DFT results

We ran DFT (PBEsol) on the (1 1 0) facet of InZnLaMg [#216] (10.2 Å slab) and found that its work function is 3.80 eV.